Simulation summary

crystal & symmetry & theory & remark & energy of formation [eV per atom] \\
\hline
intermetallic SrAl$_{3}$Ga & Cccm, #66 & DFT (PBE) & - & -0.27 \\
cadmium gallium oxide Cd$_{3}$Ga$_{2}$O$_{6}$ & R3m, #160 & DFT (PBEsol) & - & -1.34 \\
MgAlSe$_{2}$I & P2/m, #10 & r2SCAN meta-GGA & doubtful: it includes the strain energy of another functional's geometry & -0.88 \\
Fe2Co3Pt7Ni2 & P4mm & DFT (PBEsol) & - & -0.12 \\
TiGe2 & P6/mmm & DFT (PBE) & - & -0.09 \\
sodium yttrium chloride & R$\bar{3}$, #148 & PET-OMat-S (machine-learned potential) & - & -2.18 \\
Rb$_{2}$Ni$_{3}$Ge$_{5}$O$_{14}$ & P$\bar{1}$, #2 & PBE+U & - & -1.92 \\
intermetallic Ag$_{4}$PdCoSn$_{2}$ & Pm, #6 & DFT (PBE) & doubtful: it relaxed to a cell whose proportions differ from the given one's by over 8% & 0.04 \\
Zn$_{3}$S$_{2}$Se & R3, #146 & PET-MAD-S 1.6+D3(BJ) (machine-learned potential) & - & -0.98 \\
lanthanum zinc silicide LaZn$_{3}$Si$_{2}$ & P6/mmm, #191 & DFT (PBEsol) & - & -0.22 \\
bismuth antimonide & F$\bar{4}$3m, #216 & TPSS & - & 0.29 \\
NbSi$_{2}$C$_{2}$Sn & P3m1, #156 & DFT (PBEsol) & - & 0.41 \\